Computed values

* InP in No. 216, tensile loading in the [100] direction, uniaxial stress state: DFT (r2SCAN) volume change (at 15% tensile strain) 5.5 %, volume change (at 17.5% tensile strain) 6.7 %, volume change (at 20% tensile strain) 8.1 %, volume change (at 22.5% tensile strain) 9.5 %, volume change (at 25% tensile strain) 11.0 %, volume change (at 27.5% tensile strain) 12.4 %